Computed values

r2SCAN predicts that AlMg3 [Imm2] has a unscreened plasma energy of free electrons of 7.67 eV, a least unscreened plasma energy over polarisations of 7.51 eV, a lowest plasmon of 12.11 eV, a plasmonic quality −ε1/ε2 at 633 nm of 2.4, a sunlight absorbed by an opaque piece of 11 % and a daylight through a 10 nm film of 18 %. r2SCAN predicts that Sc6GeSe5 [C2/m] has a unscreened plasma energy of free electrons of 4.10 eV, a least unscreened plasma energy over polarisations of 3.83 eV, a lowest plasmon of 18.27 eV, a sunlight absorbed by an opaque piece of 53 %, a daylight through a 10 nm film of 56 % and a width of hyperbolic range of 0.00 eV. r2SCAN predicts that Y2RhAu [P4/mmm] has a unscreened plasma energy of free electrons of 6.06 eV, a lowest plasmon of 11.30 eV, a plasmonic quality −ε1/ε2 at 633 nm of 0.53, a sunlight absorbed by an opaque piece of 39 %, a daylight through a 10 nm film of 48 % and a width of hyperbolic range of 0.00 eV. r2SCAN predicts that C2Hf4N [C2/m] has a unscreened plasma energy of free electrons of 3.39 eV, a least unscreened plasma energy over polarisations of 3.21 eV, a sunlight absorbed by an opaque piece of 54 %, a daylight through a 10 nm film of 38 % and a mean interband ε2 from 800 to 2500 nm of 23.